Simulation summary

Crystal	Case	Theory	Central-atom Hirshfeld charge q(Si) [e]	q_Hirshfeld per F atom [e]	Hirshfeld charge on the siloxo ligand [e]	Hirshfeld spin population on the central Si atom	Unpaired spin population on each fluorine from Hirshfeld analysis	Hirshfeld spin population on the siloxo ligand
gaseous SiF3(OSiH3)⁺	doublet, cation of: trifluoro(siloxy)silane	ωB97X-D3(BJ)	0.75	-0.14	0.69	0.01	0.00	0.99